Calculated properties

LAK on r2SCAN geometries predicts that an O atom (bonded to 3 Ga at 1.79 to 1.94 Å) in am-Ga2O3 (defect-free, quenched sample 8) (remark: such values missed their lab check; a learned potential made the glass) has a ¹⁷O C_Q of 4.38 MHz.
r2SCAN meta-GGA gives a free-standing (111) nanofilm (thickness 1.93 nm) of cubic TaC (Fm-3m, No. 225) (15 atomic layers, both faces Ta-terminated, 300 K, current along [10-1], by projection on atomic spheres) a relative contribution of atomic layer 1 from the top (tantalum) to the ballistic conductance of 13.3 %, a relative contribution of atomic layer 2 from the top (carbon) to the ballistic conductance of 1.0 %, a relative contribution of atomic layer 3 from the top (tantalum) to the ballistic conductance of 6.0 %, a relative contribution of atomic layer 4 from the top (carbon) to the ballistic conductance of 2.0 %, a relative contribution of atomic layer 5 from the top (tantalum) to the ballistic conductance of 11.5 % and a relative contribution of atomic layer 6 from the top (carbon) to the ballistic conductance of 2.5 %.
B3LYP-D4/C-PCM gives the second intermediate in the aqueous cleavage of the Si-Si bond of Si(SiH3)(OH)2-SiH3 (a cluster model of silicon) by water (6 further explicit waters, in pure water, associative path; at this point: with the bond broken and a new group on the center) a Si–Si(leaving group) distance of 4.281 Å.
DD-PBE0 on HSE06 geometries gives Rh on Si's site in beta-Si3N4 (P63/m) (charge 0, spin 1/2, about Cs symmetry, nucleus: N with 2 Si at 1.71 to 1.72 Å and 1 Rh at 1.84 Å, 1.84 Å from the atom with the most spin) an a_iso(¹⁴N) of 16.0 MHz, an axial part b of the ¹⁴N hyperfine interaction (A∥ = a_iso + 2b) of 6.58 MHz, a ¹⁴N quadrupole coupling constant e²qQ/h of 0.77 MHz and a Voronoi atomic spin population ρ of 0.090 electrons.
r2SCAN on HSE06 geometries gives the hydrogen–yttrium complex (H(i)–Y(Zr)) in ZrHfO4 (Pc, No. 7) (polar orthorhombic phase, Hf and Zr in alternate (001) planes, charge -1, spin 1/2, about C1 symmetry, nucleus: Hf with 7 O at 2.04 to 2.28 Å and 1 H at 2.40 Å, 3.38 Å from the atom with the most spin) (remark: this charge is never the stable one) a Voronoi atomic spin population ρ of 0.029 electrons.
optB88-vdW//rev-vdW-DF2 predicts that the reaction NO* → N* + O* on Si/Ti-terminated C54-TiSi2(131) (axes a < b < c) (remark: not checked against measurements) has a surface reaction energy ΔE, each adsorbate in its own cell of -3.24 eV.
transition-state theory with Eckart tunneling on ωB97M-V//ωB97X-D3(BJ) predicts that gas-phase ligand exchange between RhF6 and SiCl4 to form RhClF5 and SiCl3F (remark: not checked against measurements; in ωB97M-V at 300 °C it's limited by collisions, so only an upper bound; overstated, as the saddle lies below the reactants; a second search found a slower path, over a saddle) has a log10(k∞/cm³ molecule⁻¹ s⁻¹) at 100 °C of -9.6, a log10(k∞/cm³ molecule⁻¹ s⁻¹) at 200 °C of -9.6, a log10(k∞/cm³ molecule⁻¹ s⁻¹) at 300 °C of -9.6 and a log10(k∞/cm³ molecule⁻¹ s⁻¹) at 400 °C of -9.6.
rev-vdW-DF2 gives the band of the C-H stretch of CH bonded to two C and three Mo (mixed with the C-H stretch of CH bonded to two C, Mo and Pt; the higher in wavenumber of 2 such; one mode per cell) at the reacting site after the step Pt(MeCp)Me3 → Pt(MeCp)Me2* + Me* on pristine Mo(110) slab (1.1 nm² cell) (remark: other bonds also changed, which the equation doesn't show; the product may have lower forms) an average length of the stretching bonds of 1.105 Å.
rev-vdW-DF2 predicts that the reaction AlH3* + CuI* → AlH3I* + Cu* on Al/Cu-terminated θ-CuAl2(101) (remark: this method missed its lab check; further bonds break past the saddle) has an activation barrier from reactants adsorbed at infinite separation of 0.29 eV.
TASK on r2SCAN geometries predicts that rhombohedral InGaZnO4 (R3m) with Te substituting for 11.1% of the In (1.4×10²¹ dopants per cm³) (crystal with Ga and Zn in separate layers, periodic array of neutral dopants, at the undoped r2SCAN lattice, site symmetry m, no spin-orbit coupling) (remark: not checked against measurements; another form is close in energy, and other methods may prefer it; one dopant per cell can't show mixed charge states) has a free electrons per dopant of 1.
HSE06-D3(BJ)//r2SCAN+rVV10 gives the etch step (*O)3Si(CH3) + Cl(g) → (*O)3Si(CH2•) + HCl(g) (Cl• taking H) on α-cristobalite SiO2(101) slab terminated by 4.9 single Si–OH groups per nm² of surface (1.63 nm² cell) (remark: not checked against measurements; the product is barely a minimum) a desorption energy of the gas-phase product of 0.33 eV.
HISS gives an N vacancy near the interface of SiO2 on the polar faces of Al0.25Ga0.75N (0.7 Å into the Al0.25Ga0.75N from interface 2, the N face, (000-1), of Al0.25Ga0.75N against SiO2, at a site bonded to 1 Al + 2 Ga + 1 Si) (remark: one site in one model; a metastable level in HSE06; the defect moves or rebonds away from this site; includes a wider rearrangement of the stack; its rebonding leaves an atom further out short of a bond; the same calculation in HSE06 missed its lab check) an energy of the +3/+2 transition level relative to the valence-band edge of Al0.25Ga0.75N of 2.40 eV and an energy of the +2/+1 transition level relative to the valence-band edge of Al0.25Ga0.75N of 0.99 eV.
RPBE//r2SCAN+rVV10 gives the reaction Co* + 2 F* + 2 Sn(acac)2(g) → Co vacancy + Co(acac)2(g) + 2 SnF(acac)(g) at a top Co atom (originally bonded to 5 F) on CoF2(110) (1.25 nm² cell) (remark: r2SCAN+rVV10 missed its lab check on which materials etch; another spin state is close in energy; its electronic state is in doubt) an energy change of the overall reaction per etched atom of -0.23 eV.
HSE06 hybrid DFT gives a substitutional bismuth impurity at the selenium site (Bi(Se)) in rock salt PbSe (Fm-3m, No. 225) (remark: spin-orbit coupling matters here, and is left out; may be too deep; this method missed its lab check) an E(0/1−) - E_VBM of 0.15 eV and an E_CBM - E(0/1−) of 0.57 eV.
PBEsol + non-self-consistent spin-orbit coupling on rescaled r2SCAN geometries predicts that a free-standing (11-20) nanofilm (thickness 0.84 nm) of trigonal Al3Pd2 (P-3m1, No. 164) (4 atomic layers, 300 K, current along [0001]) (remark: not checked against measurements) has a ballistic conductance per unit width of 6.25 G₀/nm, a conductance per unit cross-section in the ballistic limit of 0.575 ×10¹⁵ S/m², a ratio of ballistic conductance per cross-sectional area to that of the bulk of 1.28 and a bulk-normalized conductivity (CRTA, same τ as bulk) of 1.00.
r2SCAN meta-GGA gives Cu on Zn's site next to interstitial Zn in wurtzite ZnO (P63mc) (in its lowest form at each charge) (remark: not checked against measurements) a charge-state +1 relaxation volume, Fermi level pinned to the valence band edge of 16.2 Å³, a relaxation volume of the defect with charge +1, electron chemical potential at the CBM of 17.9 Å³, a strain derivative of the defect formation energy, dE_f/dε, for biaxial tension in the (001) plane, q = +1, EF at the VBM of -140 meV/%, a minimum ∂E_form/∂ε over orientations, uniaxial tension along [100] with lateral relaxation, charge state +1, Fermi level at Ev of -42 meV/% and a maximum strain derivative of the defect formation energy over orientations, uniaxial tension along [100], charge state +1, Fermi level at the VBM of -26 meV/%.
r2SCAN meta-GGA gives an O atom (bonded to 2 In and 2 Zn; 3.59 Å from the defect) at interstitial H (charge -1; as H on metal; nearest metals Zn at 1.7 Å, Zn at 1.7 Å, Zn at 2.6 Å, Zn at 2.7 Å and Zn at 2.9 Å) in a-InZnO (In:Zn = 1:2) (remark: not checked against measurements; a learned potential made the glass; usually not the lowest form at this charge; includes a lasting rearrangement of the glass; without the cell's charged background, about 0.2 eV higher per unit of positive charge; with the core hole its sign may differ) an O 1s binding energy shift in the initial-state approximation, relative to the O mean in the pristine film of -0.25 eV and a ΔEB(O 1s, initial state) with respect to the same site in the defect-free cell of -0.09 eV.
r2SCAN meta-GGA predicts that the 13 O atoms (those within 4 Å of the defect) at an O vacancy (charge 0; the missing O was bonded to 1 In and 3 Zn; nearest metals In at 1.7 Å, Zn at 1.8 Å, Zn at 2.1 Å, Zn at 2.5 Å and In at 3.3 Å) in amorphous In-Zn oxide (In:Zn = 1:3) (remark: not checked against measurements; a learned potential made the glass; it may ionize in a larger cell) has an average initial-state O 1s core-level binding energy shift relative to the same atoms in the defect-free structure of 0.03 eV.
optB88-vdW//rev-vdW-DF2 gives Al(CH3CH(CH2)CH3)(EtCp) adsorbed on Al-terminated NiAl(100) (remark: the same calculation in rev-vdW-DF2 missed its lab check; an adsorbate's ring lies on the surface, and has nearly left its metal; some starts fell apart, so it may be short-lived) an energy of formation from Al(s), CH4(g) and H2(g) of 6.75 eV.
r2SCAN+rVV10 predicts that the reaction Ga-O + NH3 → Ga-NH2 + H-O of one molecule with one Ga-O bond in amorphous InGaZnO4 (at one 1.91 Å bond picked for a low transition state, with the attacked Ga bonded to 5 O, and the leaving O to 2 Ga and 1 In at angles of 104° and 105° to the bond) (remark: not checked against measurements; a learned potential made the glass; other bonds change too; the search is unsure in glasses with a metal) has a reactant complex energy with respect to the isolated molecule and the empty glass of -0.87 eV.
harmonic transition-state theory on RPBE//rev-vdW-DF2 predicts that the reaction RuCp2* → Ru(Cp)* + (Cp)* on Ru(10-15) (remark: an adsorbate's ring lies on the surface, and has nearly left its metal; DFT didn't follow the whole path) has a log10 of the backward rate constant in site⁻¹ s⁻¹ at 300 °C and unit coverages of -6.2.
RPBE on r2SCAN geometries predicts that Sb at an W site in a-Ru46W28N26 (mean over sites) (remark: not checked against measurements; a learned potential made the glass; some hops end in hardly any well; only 2 sites gave a value; sites were chosen for an easy hop of the host's atom) has a migration barrier into a neighboring W vacancy of 1.32 eV.
ωB97X-D3(BJ) gives gas-phase ligand exchange between RhCl(CO)2 and In(CH3)3 to form Rh(CH3)(CO)2 and In(CH3)2Cl a first reactant's reacting Rh–Cl bond length of 2.24 Å, a Rh-Cl Mayer BO (reacting bond, reactant 1) of 0.84, an atomic charge of Rh in the first reactant from Hirshfeld population analysis of 0.27 e, a second reactant's reacting In–C bond length of 2.15 Å, a Mayer bond order (MBO) of the reactive In–C bond in the second reactant of 1.03 and a Hirshfeld charge at the In center of the second reactant of 0.60 e.
HSE06 on r2SCAN geometries gives an O atom (bonded to 1 In, 1 Ga and 1 Zn; to 1 In, 1 Ga and 2 Zn without the defect; 2.29 Å from the defect) at an O vacancy holding one H (charge -1; as H on metal; the missing O was bonded to 2 Ga and 2 Zn; nearest metals Zn at 1.3 Å, Ga at 1.9 Å, Ga at 2.4 Å, Zn at 2.5 Å and Zn at 2.9 Å) in amorphous indium gallium zinc oxide with an atomic ratio of In:Ga:Zn = 1:1:4 (remark: such values missed their lab check; a learned potential made the glass; metals trap two of the electrons, and in HSE06 such forms are almost never as stable as charge +1) a ¹⁷O C_Q of 4.27 MHz.